compound, space group, system, functional, remark, result
monoclinic ZrO2, P21/c, "Al_Zr-C_O associate, charge +3, on the O site with 3 Zr at 2.05 to 2.16 Å, atom: C with 2 O at 1.27 to 1.32 Å and 1 Al at 1.94 Å, part of the defect", r2SCAN ΔSCF, such values missed their lab check, initial-state C 1s binding-energy shift with respect to the C interstitial with charge +4 -3.31 eV
clean Cu(111), -, "C atom (bonded to 3 H and C) of intact adsorbed AlH3(NEtMe2), coverage 1.14 per nm²", r2SCAN ΔSCF on r2SCAN+rVV10 geometries, "not checked against measurements; at best metastable, as a reacted form is lower", "initial-state part of the C 1s shift (relative to C bonded to 3 H and C in gaseous AlH3(NEtMe2), after adding the adsorbate-free surface's work function) 1.34 eV"
clean W(110), -, "C atom (bonded to H, 2 C and Ru; one of 4 alike) of intact adsorbed (2,4-dimethylpentadienyl)(ethylcyclopentadienyl)ruthenium, coverage 0.88 per nm²", r2SCAN ΔSCF on r2SCAN+rVV10 geometries, "not checked against measurements; partly dissociated, with a bond stretched by over 18%", "initial-state part of the C 1s shift (relative to C bonded to H, 2 C and Ru in gaseous Ru(EtCp)(dmpd), a mean over 4 such atoms, after adding the adsorbate-free surface's work function) 1.62 eV"
"uncovered, distorted (100) face of TaN in its cubic phase", -, "C atom (bonded to N and 3 C; one of 2 alike) of intact adsorbed SiH2(NHtBu)2, coverage 0.65 per nm²", r2SCAN ΔSCF on r2SCAN+rVV10 geometries, "not checked against measurements; the thin slab distorts; the surface is metastable, as it has a lower form; the slab is probably too thin, so it may be 0.4 eV off", "initial-state part of the C 1s shift (relative to C bonded to N and 3 C in gaseous SiH2(NHtBu)2, after adding the adsorbate-free surface's work function) 1.20 eV"